Calculated properties

Nb<sub>10</sub>GaGe (space group #12) by r2SCAN+SOC (remark: doubtful: it includes the strain energy of another functional's geometry) -> energy of mixing from Nb5Ge and Nb5Ga in the Cmmm structure -0.965 meV/atom